First-principles data

compound; space group; functional; theoretical largest Eg near the Fermi energy [eV]; theoretical electronic gap between occupied and empty levels [eV]
Li3H3N2; Pm, No. 6; LDA; 1.814; 1.814